| formula | system | theory | remark | added area-specific resistance vs. the undoped boundary [fΩ m²] | area-normalized resistance [fΩ m²] | R̄ [%] | Landauer conductance divided by cross-sectional area [×10¹⁵ S/m²] |
|---|---|---|---|---|---|---|---|
| fcc Ir Σ9 (221)[1$\bar{1}$0] symmetrical tilt grain boundary containing Ti | substitutional solute on the Ir site, 2.25 atoms nm⁻² | PBEsol + Landauer transport | the same calculation in r2SCAN missed its lab check on pure metals' clean boundaries; may not be converged | 0.154 | 0.764 | 60.2 | 0.7875 |
| H at the Σ3 (112)[1$\bar{1}$0] CTB in BCC W | interstitially segregated, 1.36 solute atoms per square nanometre | PBEsol + Landauer transport | the same calculation in r2SCAN missed its lab check on pure metals' clean boundaries; may not be converged | -0.009 | 0.955 | 46.8 | 0.4900 |
| Cl at the fcc Cu Σ27 (115) symmetric tilt boundary about [1$\bar{1}$0] | substitutional solute on the Cu site, 1.0 atoms nm⁻² | LAK + Landauer transport | the same calculation in r2SCAN missed its lab check on pure metals' clean boundaries; may depend on the cell's size; the solute changed the boundary's structure; may not be converged; the boundary changed form in its last relaxation | 0.135 | 0.259 | 22.6 | 0.8719 |